DFT results

Calculations on an O atom (neighbours Ga at 1.81 Å (which has 4 O), Zn at 1.96 Å (4 O), In at 2.11 Å (5 O)) in amorphous indium gallium zinc oxide with an atomic ratio of In:Ga:Zn = 1:3:2 (quenched sample no. 2, free of defects, convolved with a 1 eV broadening function, energies calibrated on the observed peak of ZnO) with LAK with a full core hole on r2SCAN geometries (remark: such values missed their lab check; a learned potential made the glass) yield an onset of the O K-edge absorption (where the cross-section reaches 0.25 Mb) of 532.13 eV, a centroid of the O K-edge absorption (over 528 to 548 eV) of 538.71 eV, a peak energy of the O K-edge absorption (1st of 3 peaks) of 534.3 eV, a peak energy of the O K-edge absorption (2nd of 3 peaks) of 535.9 eV and a peak energy of the O K-edge absorption (3rd of 3 peaks) of 538.0 eV.